Calculated properties

Task: estimate the HSE06 result for AgAs2GaP2Si2 (C2).
Answer: calculated band gap Eg 1.24 eV

Task: estimate the HSE06 result for As7Cl20Sb (P1).
Answer: calculated band gap Eg 2.24 eV